Calculated properties

Crystal; Case; Theory; Remark; ΔE_ads (negative for stable adsorption) [eV]; Change in adsorption energy relative to the clean surface (positive = weaker binding) [eV]
MoCl4 adsorbed on Mo(321) with an Cl precoverage of 7.2 nm⁻²; A = 1.11 nm²; RPBE//rev-vdW-DF2; "the same calculation in rev-vdW-DF2 missed its lab check on clean surfaces; the layer rearranges into a higher form than its reference, and a lower one may exist; an adsorbed state may be short-lived; it may split as it lands"; 0.21; 4.07